At the r2SCAN level, Ge_Zn + H near the interface of amorphous Al₂O₃ on amorphous InGaZn₄O₇ (at a depth of 2.3 Å in amorphous InGaZn₄O₇ from interface 1) (remark: one site in one model; one charge is only metastable; the glass itself may hold the carrier; includes a wider rearrangement of the stack; its depth differs with its charge; the same calculation in HSE06 missed its lab check) shows an E_t − E_v (+3/+2), a-InGaZn₄O₇ of 2.07 eV and an E_t − E_v (+3/+1), a-InGaZn₄O₇ of 1.35 eV.